Calculated properties

- the reaction AlH(CH3)2Cl* + NiCl* → Al(CH3)2Cl* + NiHCl* on Al-terminated Ni2Al3(10-11): harmonic transition-state theory on RPBE//rev-vdW-DF2 (remark: no saddle was found on the path) log10 of the forward rate constant in s⁻¹ at 200 °C, per site at unit coverages 7.3, log10 of the forward rate constant in s⁻¹ at 300 °C, per site at unit coverages 8.3, log10 of the forward rate constant in s⁻¹ at 400 °C, per site at unit coverages 9.1, log10(k_rev/s⁻¹) at 300 °C, per site at unit coverages 10.4
- amorphous Si3N4 with 4.3 F and 4.3 NH per nm², etch step (*N)2(*NH)SiF + F2(g) → (*N)2SiF2···*NHF (F2 adding across the Si-N back bond (to *NH)), at the Si that starts bonded to F at 1.59, N at 1.69, N at 1.80 and N at 1.84 Å, 1.16 nm² cell: RPBE//r2SCAN+rVV10 (remark: not checked against measurements; one patch of a glass that a learned potential made; one site of one small amorphous model; the surface is metastable, as it has a lower form) reaction energy from separated reactants to product at the most favorable site found -1.16 eV
- tetragonal hafnium silicate (HfSiO₄) [I4₁/amd, #141], B substitutional on Si, μ_tot(q = 0) = 1 μB, μ_tot(q = -1) = 0 μB: HISS (remark: the carrier changes its orbital on the way; such barriers missed their lab check, and real ones can be far lower) Marcus barrier for valence-band hole capture by the -1 charge state 0.00 eV
- an intermediate of the gas-phase ligand exchange Ta(CH3O)5 + SiH3N(CH3)2 → Ta(N(CH3)2)(CH3O)4 + SiH3OCH3, singlet, with both the old and the new bonds: ωB97X-D3(BJ) entropy relative to the separated reactants at 298 K and 1 bar -228.4 J/(mol K), Hirshfeld fragment charge (first reactant) 0.02 e
- beta-Ga2O3 [C2/m], Os on Ga's site, charge +2, spin 3/2, on the Ga site with 6 O at a mean 2.00 Å, about Cs symmetry, nucleus: Os with 6 O at 1.92 to 2.00 Å, part of the defect and with the most spin: HSE (remark: transition-metal guests' couplings missed their lab check; much of the isotropic part may be the PAW potential's error; the PAW potential made test molecules' isotropic parts too large; the orbital term is left out, and may be large; the isotropic part lacks core polarization; in a test radical the isotropic part was over 25% off the all-electron value) principal ¹⁸⁹Os hyperfine coupling constant (smallest in magnitude) -311 MHz, osmium-189 hyperfine tensor eigenvalue with the second-largest absolute value -316 MHz, ¹⁸⁹Os A-tensor principal component (largest in magnitude) -316 MHz
- In-Ga-Zn oxide (amorphous, 1:2:1 metal atomic ratio), In atom (bonded to 5 O; 3.96 Å from the defect) at an O vacancy with one H 3.9 Å away (charge -1; as H on metal; the missing O was bonded to 2 Ga and 1 Zn; the metals nearest to the vacant site are Ga at 1.3 Å, Ga at 2.1 Å, In at 2.1 Å, Ga at 3.3 Å and Ga at 3.4 Å): r²SCAN (remark: not checked against measurements; a learned potential made the glass; metals trap two of the electrons, and in HSE06 such forms are almost never as stable as charge +1; without the cell's charged background, about 0.2 eV higher per unit of positive charge; with the core hole its sign may differ) initial-state In 1s binding energy relative to the average for indium in the defect-free film 0.39 eV, initial-state In 1s core-level binding energy shift relative to the same atom in the defect-free structure 0.01 eV
- initially clean rutile GeO₂(110) with 2.8 O atoms per nm² each replaced by 2 Br atoms, reaction O(surface) + 2 HBr(g) → 2 Br(surface) + H2O(g), surface area of 1.07 nm² per cell: RPBE//r2SCAN+rVV10 (remark: not checked against measurements; sensitive to the slab's thickness) mean energy of reaction for building up this coverage from zero -0.12 eV, average reaction energy from 1.9 per nm² to this coverage 0.45 eV
- single Co adatom on Ta(110) with Pd in a quarter of its top layer: GGA-PBEsol (remark: the same calculation in r2SCAN+rVV10 missed its lab check on metal adatoms; functionals disagree on its spin; the added element's arrangement is assumed) ΔE_ads from the free atom (negative = exothermic) -5.120 eV
- monoclinic HfO2 [P21/c], Sc on Hf's site next to interstitial Cu, net spin 0 μB at charge 0 and 1 μB at charge -1, in a metastable form at charge 0: r²SCAN (remark: one charge is never the lowest (negative U); from an extrapolated curve; such values missed their lab check) reorganization energy in charge state -1, from the optimized geometry of charge state 0 0.97 eV, Huang-Rhys parameter for charge state -1, from the relaxed geometry of charge state 0 28
- wurtzite zinc oxide, pair made of an In substitutional on Zn and a N substitutional on O, ground-state structure at each charge state q: DD-r2SCAN (remark: not checked against measurements) defect relaxation volume in charge state +1 at EF = E_VBM 9.8 Å³, relaxation volume in charge state +1 with the Fermi level at the conduction band minimum 12.3 Å³, slope of defect formation energy vs. (001) biaxial tensile strain, charge state +1, Fermi level at VBM -166 meV/%, minimum ∂E_form/∂ε over orientations, uniaxial tension along [100] with lateral relaxation, charge state +1, Fermi level at Ev -50 meV/%, max. dE_f/dε over orientations (uniaxial stress ∥ [100], tensile ε > 0, q = +1, EF = E_VBM) -43 meV/%
- O vacancy near the interface of SiO₂ on polar 4H-SiC surfaces, 3.5 Å into the amorphous SiO2 from interface 1, the Si face, (0001), of 4H-SiC against SiO2, total charge 0, reaction: Si-Si + NH3 → Si-NH2 + H-Si: HSE (remark: one path at one site in one model; the bonds that change differ from those named; not checked against measurements) reaction energy -0.37 eV
- adsorbate-free rutile SnO₂(110), band of the antisymmetric Sn-O stretch of O bonded to Mo and three Sn (the higher in wavenumber of 2 such; one mode per cell) at the reacting site after the step MoO2Cl2 → MoO2Cl* + Cl*, in-plane cell area of 1.3 nm²: rev-vdW-DF2 (remark: such values missed their lab check in r2SCAN+rVV10; the product may have lower forms; less sure, as it couples to atoms that were held) harmonic frequency 622 cm⁻¹
- water-induced Si–H scission in the Si model cluster Si(SiH₃)₃-H under aqueous conditions, associative pathway in pure water, 4 extra explicit H2O: LC-ωPBE-D3(BJ)/SMD//B3LYP-D4 (remark: this method missed its lab check) ΔG(separated reactants → reactant complex) at 25 °C 24.8 kJ/mol, first transition-state Gibbs energy referenced to infinitely separated reactants (silicon–oxygen bond formation and 2 hydrogen transfers, 25 °C) 124.7 kJ/mol, Gibbs free energy change for forming the intermediate adduct from the separated reactants at 25 °C 127.3 kJ/mol, G_TS2 − ΣG(isolated reactants) at 25 °C (cleavage of the Si–H bond accompanied by 2 H transfers) 127.3 kJ/mol, Gibbs free energy of the product complex relative to the separated reactants at 25 °C -13.1 kJ/mol
- bare amorphous InGaZnO4, band of the symmetric C-H stretch of CH3 bonded to Al (the higher in wavenumber of 2 such; one mode per cell) at the reacting site before the step AlMe2* → AlMe* + Me* (earlier: AlMe3 monomer dissociates at its bond to Me), 1.2 nm² cell: GGA-PBEsol (remark: one small patch, and a learned potential made the glass) ⟨d⟩ of the stretching bonds 1.105 Å
- silica (SiO₂), Si PKA, α-quartz form, 0 K, 180-atom system, knock-on in the [-0.06 -0.94 1 0.29] direction of an atom with 4 bonded O neighbours, aimed 48° away from one, initial line of flight missing the O site 1.1 Å ahead by 1.2 Å: r2SCAN molecular dynamics (remark: this method missed its lab check in oxides; from the kinematics of one head-on collision with a free atom) minimum incident Xe ion energy to transfer the threshold displacement energy (any surviving defect) 58.9 eV, threshold electron energy for any lasting knock-on damage 331 keV
- cubic ordered Mg₀.₂₅Zn₀.₇₅Se [P4̄3m, #215], Y substitutional on Mg, ordered alloy, under the most favorable growth conditions for the defect, Δμ_Y = -2.95 eV and Δμ_Mg = -1.24 eV relative to the elemental phases: r2SCAN with HSE06 band edges + a hydrogenic model with r2SCAN's band mass (remark: not checked against measurements) defect formation energy at the valence band maximum (q = 0) 2.12 eV
- NO adsorbed on the Al/Cu-terminated (101) surface of θ-CuAl₂: detailed balance with unit sticking on r2SCAN+rVV10//rev-vdW-DF2 (remark: the same calculation in rev-vdW-DF2 missed its lab check on binding energies) lg(k_des/s⁻¹) at T = 200 °C -15.2, lg(k_des/s⁻¹) at T = 300 °C -9.6, lg(k_des/s⁻¹) at T = 400 °C -5.7
- Mo(CO)₆ adsorbate on an unpassivated Si₀.₅Ge₀.₅(100) substrate, p(2×2) buckled-dimer reconstruction, adsorbed without dissociation, 0.82/nm²: r2SCAN+rVV10 (remark: this method missed its lab check; one random arrangement of the alloy; at best metastable, as a reacted form is lower in r2SCAN+rVV10) ΔE_ads (negative means binding) -0.51 eV
- Ni–CH₃CH(CH₃)NCHCHNC(CH₃)CH₃ bond cleavage in adsorbed Ni(CH₃CH(CH₃)NCHCHNC(CH₃)CH₃) on Ni(111), with both fragments staying adsorbed: rev-vdW-DF2 (remark: this method missed its lab check; DFT didn't follow the whole path) activation energy (Ea) relative to the adsorbed reactant state 0.75 eV
- initially unpassivated niobium (110) surface with oxygen adsorbed to an areal density of 1.1 atoms/nm², removal of one surface atom as Nb(g), surface area of 0.92 nm² per cell: rev-vdW-DF2//r2SCAN+rVV10 (remark: not checked against measurements; an upper bound) energy cost of removal at the easiest site found, with any ligands abstracted from the surface 8.35 eV
- the reaction Mo(CO)2* → Mo(CO)* + CO* on Mo(110) precovered with 11.6 C per nm², 1.12 nm² cell: rev-vdW-DF2 (remark: this method puts whole depositions too far uphill; the surface itself rearranges; the layer rearranges into a lower form than its reference; the layer has a lower arrangement that the search missed; the search may have missed a lower arrangement of the layer; may include a further rebuilding of the surface) energy of reaction with all species adsorbed separately 0.49 eV
- thermal ALD of IrAl on Al/Ir-terminated IrAl(110) from Ir(C2H4)2Cp, then Al(C2H5)3, doses: 10 Pa for 2 s then 100 Pa for 10 s, with 5 s purges: a mean-field microkinetic model on RPBE//rev-vdW-DF2 (worse than guessing on published processes) (remark: this model missed its lab check; the model has no sink for the precursor's carbon, so any that stays limits growth; no growth of IrAl; that may be false, as this functional puts deposition too far uphill) net Al loading per cycle at T = 100 °C 0.00 atoms/nm², net Ir loading per cycle at T = 100 °C 0.00 atoms/nm²
- In-Ga-Zn oxide (amorphous, 1:4:1 metal atomic ratio), O atom (neighbours Ga at 1.80 Å (which has 4 O), Ga at 1.92 Å (6 O), Ga at 1.93 Å (5 O)), quenched sample no. 2, free of defects, convolved with a 1 eV broadening function, energies calibrated on the observed peak of ZnO: LAK with a full core hole on r2SCAN geometries (remark: such values missed their lab check; a learned potential made the glass) E_onset (O K-edge, σ = 0.25 Mb) 532.77 eV, centroid energy of the O K-edge absorption spectrum between 528 and 548 eV 539.42 eV, O K-edge XAS peak position (1st of 2 peaks) 535.0 eV, E_peak (O K-edge XAS, 2nd of 2 peaks) 538.6 eV
- the reaction RuCl4* + AlCl3* → AlCl4* + RuCl3* on Al/Ru-terminated RuAl(110): r2SCAN+rVV10//rev-vdW-DF2 (remark: the same calculation in rev-vdW-DF2 missed its lab check; close to its periodic image, so may depend on the cell's size; only an estimate, as no saddle converged; the slab's lower magnetic state isn't used; further bonds break past the saddle; the top lies below the separated reactants or products) activation energy relative to the separately adsorbed reactants 0.94 eV
- Pca2₁ HfO₂ with 12.5% Gd on cation sites, compensated by vacancies on 3.12% of O sites, εxx = εyy = -2% referred to the polar phase's (111) plane, this phase's own lowest-energy orientation, one SQS realization, Hf₂₈Gd₄O₆₂: r²SCAN (remark: not checked against measurements) shortest pseudocubic lattice parameter 5.067 Å, length of the middle pseudocubic axis 5.105 Å, longest cell edge in the pseudocubic setting 5.224 Å
- gaseous HCOCl, name: formyl chloride: G0W0@ωB97X-D3(BJ)//ωB97X-D3(BJ) BE of occupied level 1 (levels counted from the highest, degeneracies grouped) 11.8 eV, BE of occupied level 2 (levels counted from the highest, degeneracies grouped) 12.5 eV, BE of occupied level 3 (levels counted from the highest, degeneracies grouped) 12.5 eV, BE of occupied level 4 (levels counted from the highest, degeneracies grouped) 15.8 eV, BE of occupied level 5 (levels counted from the highest, degeneracies grouped) 16.7 eV, BE of occupied level 6 (levels counted from the highest, degeneracies grouped) 17.6 eV
- amorphous Al₂O₃ on an amorphous SiO₂ substrate, O atom (bonded to 3 Al at 1.75 to 1.88 Å; 4.2 Å from the defect's centre; 5.3 Å into the amorphous Al2O3 from the other interface) at interstitial H (charge +1; 5.1 Å into the amorphous Al2O3 from the interface) in a stack: r2SCAN ΔSCF on HSE06 geometries (remark: atoms' shifts narrowly missed their lab check; one small model of the interface; includes a wider rearrangement of the stack) EB(O 1s, with defect) − EB(O 1s, same atom without defect) 0.41 eV
- 2H-MoS₂ (P63/mmc) doped on the Mo site to Zr/(Zr + Mo) = 12.5% (2.3×10²¹ cm⁻³), bulk layered host at its undoped r2SCAN+rVV10 lattice constants, regularly spaced neutral dopants, without spin-orbit effects: TASK on r2SCAN+rVV10 geometries (remark: not checked against measurements) Fermi level depth below the valence band maximum (undoped host, rigid-band approximation, same hole concentration) 0.917 eV, rigid-band density of states at the Fermi level of the undoped host at the same hole concentration 1.7e+22 per eV per cm³
- 4H-SiC [P63mc], B on Si's site next to Cl on C's site, 4H polytype, charge -1, C1 symmetry: PBEsol at r2SCAN's lattice interatomic distance d_B–C from the defect B, averaged over 3 adjacent C atoms 1.641 Å
- silicon-I, pair made of a substitutional Zn impurity and a substitutional Zn impurity, μ_tot(q = 0) = 2 μB, μ_tot(q = -1) = 1 μB: DD-r2SCAN (remark: the spin is unsure) ε(0/-) − Ev 0.30 eV, Ec − ε(0/-) 0.85 eV
- CO₂* on Si-terminated tetragonal MoSi₂(112) with O* preadsorbed at 12.1 nm⁻², in-plane cell area 1.24 nm²: optB88-vdW//rev-vdW-DF2 (remark: the same calculation in rev-vdW-DF2 missed its lab check on clean surfaces; the surface itself rearranges; the layer rearranges into a higher form than its reference, and a lower one may exist; the layer has a lower arrangement that the search missed; may include a further rebuilding of the surface) binding energy to the surface (negative if bound) -0.23 eV, adsorption energy penalty vs. the clean surface (positive = weaker binding) 0.60 eV
- the reaction SiH2I2* → SiH2I* + I* on Ni/Si-terminated NiSi(111) precovered with 7.8 Ni per nm², 1.16 nm² cell: harmonic transition-state theory on RPBE//rev-vdW-DF2 (remark: the path may rise further; only an estimate, as no saddle converged; further bonds break past the saddle) log10 γ at 300 °C, γ = reaction probability per gas-surface collision 0.0